compound & space group & system & method & result & measured \\
\hline
NiSi$_2$ & Fm$\bar{3}$m, No. 225 & (001) in-plane biaxial strain of +1.5% & DFT-PBE & density of states within about 0.2 eV of the Fermi level 0.305 states/eV per atom; mean Fermi velocity 6.861 10⁵ m/s; energy relative to the unstrained cell 2.547 meV/atom; mean in-plane stress, positive in tension 1.787 GPa & - \\
Ga$_3$AlP$_4$ & Cm, No. 8 & - & MS2 & calculated band gap 1.92 eV & - \\
ζ-Nb$_2$O$_5$ & - & uniaxial strain ∥ [010]: +1.6%, transverse dimensions constant & DFT-PBEsol & electron effective mass 1.18 m_e & Nb2O5 (α): electron mass 4 m_e (oxygen-deficient, n-type, Seebeck effect) \\
In$_2$Ga$_2$SbAs$_3$ & R3m, No. 160 & - & PET-OMat-S (machine-learned potential) & lowest optical phonon at the zone centre (negative if imaginary) 28.95 cm⁻¹ & - \\